With PET-OMAD-S (machine-learned potential), we obtain for LiSrBi (P4/nmm) a B0 of 31 GPa. With HSE06, we obtain for orthorhombic Cs2CuAs (Cmcm, orthorhombic) a B0 of 17 GPa. With GAM, we obtain for Ga2Al2PSb3 (Pmm2) a B0 of 48 GPa. Calculations on orthorhombic HfTiNbSi6 (Imm2, orthorhombic) with PET-OMat-S (machine-learned potential) yield a B0 of 137 GPa.